* HfO2 (hafnium oxide) (space group P4_2/nmc), (100) slab, 5.4 Å film: PBE electron affinity 2.21 eV; vs experiment: HfO2 (phase not stated): electron affinity 2.7 eV
* Lu4S5O (space group C2), arsenic substitutional on sulfur (site 3 of 3), 20% As: PBE0 calculated HOMO-LUMO gap 1.601 eV, total spin magnetic moment of the cell 1 μ_B, maximum atom-resolved spin moment 0.404 μ_B